DFT results

We ran r2SCAN with HSE06 band edges on interstitial Ca in Ca2TiO4 (Pnma) (remark: further charges may be stable) and found that its no. of unpaired electrons for defect charge +2 is 0.00, its no. of unpaired electrons for defect charge +1 is 1 and its no. of unpaired electrons for defect charge 0 is 2.
We ran DFT (r2SCAN) on LaBN2 (P-1) and found that its formation energy from the elements is -1.6 eV/atom.
When orthorhombic BeSiN2 (Pna21) is calculated with DFT (r2SCAN), the energy above the ground-state hull is 0.0 meV/atom, the E_coh is 5.91 eV/atom and the volumetric mass density is 3.24 g/cm³. Measurements on it find a density of 3.24 g/cm³ (298 K, X-ray).
We ran DFT (r2SCAN) on monoclinic ordered CaAuIn0.5Al1.5(010) surface (Cm) (terminated by Ca2Au2InAl3 over Ca2Au2InAl3) and found that its E_surf is 1.1 J m⁻².
We ran hybrid DFT (HSE06) on O_i in orthorhombic BaO3Zn2 (Immm) and found that its (0/2-) defect level above the top of the valence band is 1.87 eV and its (0/2-) defect level below the bottom of the conduction band is 1.28 eV.
We ran hybrid DFT (HSE06) on Se vacancy in YBO2Se (Cmc21) (remark: further charges may be stable) and found that its (2+/+) defect level above the top of the valence band is 1.70 eV, its (2+/+) defect level below the bottom of the conduction band is 1.58 eV, its (+/0) defect level above the top of the valence band is 2.54 eV and its (+/0) defect level below the bottom of the conduction band is 0.74 eV.
When N on P's site in RuP3 (P-1) (site 2i at 0.16 0.78 0.34) is calculated with r2SCAN with HSE06 band edges, the ZPL position for hole capture by a center of charge -1 is 1.41 eV, the d_FC (hole capture, initial charge state -1) is 0.20 eV, the mean phonon energy E_ph for capture of a hole by the -1 charge state is 39 meV, the Huang–Rhys factor (lower bound) for hole capture in the -1 charge state is 5.0, the classical energy barrier for hole capture by multiphonon emission at charge -1 is 1.86 eV and the PL band maximum ħω_max for radiative capture of a VBM hole in charge state -1 is 1.22 eV.
When the (100) surface of rock-salt LaS (Fm-3m) (ending in LaS over LaS) is calculated with r2SCAN+rVV10, the Δz of surface La (positive away from the slab center) is -0.16 angstrom and the Δz of surface S (positive away from the slab center) is 0.13 angstrom.
When Mo_Mg in orthorhombic Mg3MoN4 (Pmn21) (site 4b at 0.25 0.33 0.5) is calculated with hybrid DFT (HSE06), the (4+/3+) defect level above the top of the valence band is 0.70 eV, the (4+/3+) defect level below the bottom of the conduction band is 3.55 eV, the (3+/2+) defect level above the top of the valence band is 1.37 eV, the (3+/2+) defect level below the bottom of the conduction band is 2.89 eV, the (2+/+) defect level above the top of the valence band is 2.15 eV and the (2+/+) defect level below the bottom of the conduction band is 2.11 eV.
When the (10-2) surface of BiScS3 (P21/m) (ending in S (out of ScS) over BiS, Sc (out of ScS) and S) is calculated with r2SCAN+rVV10, the calculated surface bandgap E_g is 1.34 eV.
We ran DFT (r2SCAN) on trigonal GaLaO6Te(10-10) surface (P-31c) (terminated by Ga (out of GaTe) over a half-occupied layer of O, a half-occupied layer of O, Te (out of GaTe) and La2O4) and found that its E_surf is 1.1 J m⁻².
When Mg vacancy in MgZn3S4 (I-42m) is calculated with r2SCAN with HSE06 band edges (remark: further charges may be stable), the (3+/2+) defect level above the top of the valence band is 0.10 eV, the (3+/2+) defect level below the bottom of the conduction band is 3.52 eV, the (-/2-) defect level above the top of the valence band is 1.58 eV and the (-/2-) defect level below the bottom of the conduction band is 2.03 eV.
We ran hybrid DFT (HSE06) on tetragonal GdKNaNbO5(100) surface (P4/nmm) (terminated by 2 O over KNaGdNbO, from the bulk band edges) and found that its CBM depth below vacuum is 0.0 eV.
When V_S in orthorhombic In2S4Sr (Fddd) (site 32h at 0.0 0.09 0.5) is calculated with hybrid DFT (HSE06) (remark: further charges may be stable), the (2+/0) defect level above the top of the valence band is 1.63 eV, the (2+/0) defect level below the bottom of the conduction band is 1.58 eV, the (0/-) defect level above the top of the valence band is 3.10 eV and the (0/-) defect level below the bottom of the conduction band is 0.12 eV.
We ran r2SCAN with HSE06 band edges on Mg on Cu's site in delafossite LaCuO2 (R-3m) and found that its ZPL position for hole capture by a center of charge 0 is 2.65 eV, its d_FC (hole capture, initial charge state 0) is 0.54 eV, its mean phonon energy E_ph for capture of a hole by the 0 charge state is 58 meV, its classical energy barrier for hole capture by multiphonon emission at charge 0 is 2.07 eV, its PL band maximum ħω_max for radiative capture of a VBM hole in charge state 0 is 2.11 eV and its 300 K emission peak width (FWHM) for capture of a VBM hole by the 0 charge state is 0.46 eV.
When the (Si_Al–Y_Al) defect complex in 2H-AlN is calculated with hybrid DFT (HSE06), the (+/0) defect level above the top of the valence band is 5.23 eV, the (+/0) defect level below the bottom of the conduction band is 0.37 eV, the (0/-) defect level above the top of the valence band is 5.38 eV and the (0/-) defect level below the bottom of the conduction band is 0.21 eV.